Calculated properties

According to rVV10, SnGeSe4 (C2/m) (+1.5% biaxial strain in the (100) plane) has a calculated energy band gap of 0.00 eV.

As measured, unstrained GaS (P63/mmc) has a band gap of 2.5 eV. According to rMGGAC, GaS (Pnnm) (-1% uniaxial strain along [100]) (remark: doubtful: the run may have ended in a false, metastable or unconverged electronic or spin state) has a calculated energy band gap of 2.71 eV.